TiNi15Cu14H16 (space group P4), (001) surface; RPBE; H adsorption energy (RPBE): 0.06 eV
monoclinic CoGa3O6 (space group P2_1/m); r2SCAN+U; enthalpy of formation: -1.91 eV atom⁻¹
monoclinic Y2AlIrMo2O12 (space group P2_1); DFT (r2SCAN); calculated energy gap: 0.96 eV
hexagonal MnTa3O6 (space group P6_322); DFT (r2SCAN); enthalpy of formation: -2.50 eV atom⁻¹
triclinic Ca8Mn15SiBP15 (space group P1); DFT (r2SCAN); V/N: 19.2 Å³/atom
MgTiN2 (space group Pmc21), neutral N vacancy; DFT (r2SCAN); vacancy-induced change in total magnetic moment: 0.00 μ_B
Ba3PO2N2H (space group Pnma); DFT (r2SCAN); enthalpy of formation: -1.84 eV atom⁻¹
β-TeO2, element: O; DFT (r2SCAN); O vacancy formation energy E_vac at the surface: 2.70 eV
tetragonal Fe3B2 (space group P4/mbm); DFT (r2SCAN); enthalpy of formation: -0.25 eV atom⁻¹
rhombohedral Sr2Cd2P2Se (space group R-3m); DFT (r2SCAN); net magnetic moment μ: 0.00 μB per atom
monoclinic SrHfSiO5 (space group C2/c); DFT (r2SCAN); calculated energy gap: 5.36 eV
monoclinic Hf5NbS8 (space group Pm); DFT (r2SCAN); density: 6.88 g/cm³; formation energy ΔE_cp relative to the most competing phases: 50 meV atom⁻¹; cohesive energy of the solid: 6.04 eV atom⁻¹; total density of states (TDOS) at E_F: 0.21 per eV per atom